- M-type LuTaO4 (space group C2/c), -1% uniaxial strain along [001]: r²SCAN (remark: without LO-TO splitting) highest zone-center phonon frequency 829 cm⁻¹
- Sn₂AlCuO₆ (space group R3): MACE-MPA-0 (machine-learned potential) (remark: without LO-TO splitting) highest zone-center phonon frequency 612 cm⁻¹